Calculated properties

* AgO in P42/mmc, +1.6% biaxial strain in the (001) plane, other dimensions held: PBEsol density of states N(E) averaged over approximately E_F ± 0.2 eV 0.436 states/eV per atom, mean magnitude of the group velocity on the Fermi surface 3.643 10⁵ m/s, elastic strain energy 4.553 meV/atom, mean in-plane normal stress in the tension-positive convention 3.453 GPa
* IrWO4 in Cmmm, -2.4% uniaxial strain along [010]: PW91 density of states N(E) averaged over approximately E_F ± 0.2 eV 0.313 states/eV per atom, elastic strain energy 8.096 meV/atom, axial stress under uniaxial loading (tensile positive) -9.342 GPa
* Ga2CdPdNa in P4/nmm: rSCAN (remark: doubtful) density of states N(E) averaged over approximately E_F ± 0.2 eV 0.306 states/eV per atom
* TiTaAl2 in Pmmm: r²SCAN density of states N(E) averaged over approximately E_F ± 0.2 eV 0.550 states/eV per atom, mean magnitude of the group velocity on the Fermi surface 4.594 10⁵ m/s
* hcp Cu, +2.25% biaxial strain in the (10-10) plane, other dimensions held: PW91 density of states N(E) averaged over approximately E_F ± 0.2 eV 0.328 states/eV per atom, mean magnitude of the group velocity on the Fermi surface 9.782 10⁵ m/s
* ReSnS3Se in P3m1, +1.2% uniaxial strain along [0001]: optB86b-vdW density of states N(E) averaged over approximately E_F ± 0.2 eV 0.508 states/eV per atom
* Ag3Sb in Pm-3m, at 15 GPa: revTPSS density of states N(E) averaged over approximately E_F ± 0.2 eV 0.267 states/eV per atom
* NbTa2C3 in Amm2, on the lattice of Ta2NbN3: PBEsol density of states N(E) averaged over approximately E_F ± 0.2 eV 0.711 states/eV per atom